The neutral point defect H_i in CCrNZr (No. 160) (28-atom host supercell) was studied in HSE06 (remark: not the ground state), where its N(E) within ~0.4 eV of EF equals 0.053 states/eV per atom, its spin polarization P close to the Fermi level equals -66.57 %, its total spin moment ms of the cell equals 20 μ_B and its maximum site-projected spin moment equals 2.672 μ_B.

Within OFR2, the neutral point defect V_Pt (site 2 of 4) in Hf2Pt9Ta (No. 123) (24-atom host supercell) is found to have a N(E) within ~0.4 eV of EF of 0.604 states/eV per atom.

The point defect Ru_Hf (8-fold site) in Hf5Si3 (No. 193) (on 1 of 20 sublattice sites) was studied in r2SCAN, where its N(E) within ~0.4 eV of EF equals 0.509 states/eV per atom.

The point defect Au_Ni (site 1 of 2) in Co7Ni2Pd (No. 156) (x_Au = 25%) was studied in PBEsol, where its N(E) within ~0.4 eV of EF equals 0.965 states/eV per atom, its spin polarization P close to the Fermi level equals -61.86 %, its total spin moment ms of the cell equals 26.37 μ_B and its maximum site-projected spin moment equals 1.788 μ_B.

CuPdZn2 (No. 123) was studied in rev-vdW-DF2, where its N(E) within ~0.4 eV of EF equals 0.329 states/eV per atom.

The neutral point defect Sn_i in Ge2Nb5Sn (No. 69) (32-atom host supercell) was studied in r²SCAN+D3(BJ)-ATM, where its N(E) within ~0.4 eV of EF equals 0.478 states/eV per atom.

Within r²SCAN+SOC, the point defect Sn_Bi (site 2 of 2) in Bi3Se4 (No. 166) (on 1 of 12 sublattice sites) is found to have a N(E) within ~0.4 eV of EF of 0.297 states/eV per atom.

Ag4Au5Cu6 (R3) was studied in r2SCAN, where its N(E) within ~0.4 eV of EF equals 0.290 states/eV per atom.

HfNb2Sb (No. 63) was studied in rev-vdW-DF2, where its N(E) within ~0.4 eV of EF equals 0.739 states/eV per atom.

Within rVV10, the neutral point defect I_i in ruthenium triiodide (RuI3) (No. 193) (24-atom host supercell) (remark: doubtful: the cells may differ in a second way, such as a distortion that only some of them made, so their differences needn't come from the stated change) is found to have a N(E) within ~0.4 eV of EF of 0.633 states/eV per atom.

The point defect Pb_Ga in AgGaPdPt (No. 99) (on 1 of 8 sublattice sites) was studied in HSEsol, where its N(E) within ~0.4 eV of EF equals 0.209 states/eV per atom.

Within r²SCAN+SOC, a neutral Li interstitial in BaZrP2 (R-3m) (28-atom cell) (remark: doubtful: the average over energy may be far from the value at the Fermi level itself, and can even change the other way) is found to have a N(E) within ~0.4 eV of EF of 0.165 states/eV per atom.

Within HSE06, the neutral point defect B_i in NZr3 (No. 167) (32-atom host supercell) is found to have a N(E) within ~0.4 eV of EF of 0.515 states/eV per atom.

Within mBEEF, Au4Ga3InLa2 (No. 115) is found to have a N(E) within ~0.4 eV of EF of 0.493 states/eV per atom.

A neutral Ga interstitial in YCo3Ga2 (P6/mmm) (36-atom cell) was studied in r2SCAN, where its N(E) within ~0.4 eV of EF equals 0.740 states/eV per atom.

Within OFR2, the point defect Ge_Ta in anti-CdI2-type ditantalum carbide (on 1 of 18 sublattice sites) is found to have a N(E) within ~0.4 eV of EF of 0.268 states/eV per atom.